When Se substituting for Te in a sheet of GeTe (25% Se) is calculated with r2SCAN (remark: doubtful), the electron affinity is 3.54 eV.
When the (11-20) surface plane of ZnHfN2 in #156 (4.8 Å film) is calculated with PBEsol, the electron affinity is 2.55 eV.
We ran AM05 on the (1 0 0) surface plane of orthorhombic BiF3 (16.3 Å film) and found that its electron affinity is 2.79 eV.
When the (1 1 0) surface plane of Sn2OFBr in #67 (10.3 Å film) is calculated with PBEsol, the electron affinity is 3.42 eV.
We ran PBEsol on the (010) surface of ScBiSe3 in P21/m (7.9 Å film) and found that its electron affinity is 4.40 eV.
When a 2D form of Mo2SSeTe2 is calculated with r2SCAN+D3(BJ)-ATM (remark: doubtful), the electron affinity is 4.02 eV.
We ran PBEsol on a 2D form of ZrWMoS6 and found that its electron affinity is 5.85 eV.
When the (0 1 0) surface plane of Pb3CdSnTe5 in #8 (4.5 Å film) is calculated with HSE06, the electron affinity is 3.60 eV.
When the (10-11) surface plane of CaZn2Bi2 in #164 (7.0 Å film) is calculated with vdW-DF3-opt1, the electron affinity is 4.21 eV.
We ran HSE06 on the (100) surface of Rb2AgBiCl6 in I4/m (14.6 Å film) and found that its electron affinity is 3.39 eV.
We ran HSEsol+SOC on the (11-20) surface plane of BaPt3 in #166 (4.5 Å film) (remark: doubtful) and found that its electron affinity is 4.38 eV.
We ran HISS+SOC on a sheet of PoBiBr in P3m1 (3 layers) (remark: doubtful) and found that its electron affinity is 4.49 eV.
We ran mBEEF on the (1 0 0) surface plane of KLi2SbSe4 in #121 (7.0 Å film) and found that its electron affinity is 3.98 eV.
When the (1 0 0) surface plane of CuSbTe in #62 (12.8 Å film) is calculated with LDA, the electron affinity is 4.22 eV.
When the (11-20) surface plane of ZrPd2O6 in #162 (10.2 Å film) is calculated with HSE06, the electron affinity is 5.86 eV.
When the (0 0 1) surface plane of TiMnO4 in #13 (4.9 Å film) is calculated with HSE06 (remark: not the ground state), the electron affinity is 5.63 eV.
We ran r2SCAN on a 2D form of ZrTeS4 and found that its electron affinity is 4.79 eV.
When the (1 0 0) surface plane of CaYAgS3 in #11 (7.3 Å film) is calculated with HISS, the electron affinity is 3.80 eV.
We ran PBEsol+D3 on the (11-20) surface of MgCd2S2Te in P3m1 (6.4 Å film) and found that its electron affinity is 3.51 eV.
In the lab, HfO2 (phase not stated) shows an electron affinity of 2.7 eV. When the (010) surface of HfO2 in Pbcn (11.4 Å film) is calculated with r2SCAN, the electron affinity is 2.54 eV.
We ran HISS on the (11-20) surface plane of RbLi2YCl6 in #148 (9.7 Å film) and found that its electron affinity is 2.12 eV.
We ran HSE06+D3(BJ) on a 2D form of VSnS4 in #13 (1 layer) (remark: doubtful) and found that its electron affinity is 5.74 eV.
When a sheet of In2S3 in Cmc21 (1 layer) is calculated with rVV10, the electron affinity is 5.30 eV.
We ran mBEEF on the (100) surface of In3B2PAs4 in Imm2 (3.8 Å film) and found that its electron affinity is 4.06 eV.
We ran HSE06 on the (1 0 0) surface plane of ordered Hg0.75Zn0.25Se in #121 (6.0 Å film) and found that its electron affinity is 4.48 eV.
When a sheet of RhSeI in P21/m (2 layers) is calculated with SG4, the electron affinity is 4.04 eV.
When the (11-20) surface of Cs2SiH6 in P-3m1 (8.6 Å film) is calculated with PBEsol+D3, the electron affinity is 1.75 eV.
When InP (F-43m) is measured, the electron affinity is 4.4 eV (300 K). We ran r2SCAN+D3(BJ) on the (0 0 1) surface plane of InP in #136 (18.7 Å film) and found that its electron affinity is 4.18 eV.
When the (1 0 0) surface plane of Rh2O3(II) (10.8 Å film) is calculated with rev-vdW-DF2, the electron affinity is 4.50 eV.
We ran r2SCAN+D3(BJ) on a sheet of ScSb3Se4Te2 in Cm (1 layer) (remark: doubtful) and found that its electron affinity is 4.72 eV.
We ran HSE06+D3(BJ) on a 2D form of PdTeI2 in #11 (1 layer) and found that its electron affinity is 5.41 eV.
When the (100) surface of SnGe4Si in I-4m2 (8.2 Å film, hydrogen-capped) is calculated with LDA, the electron affinity is 3.81 eV.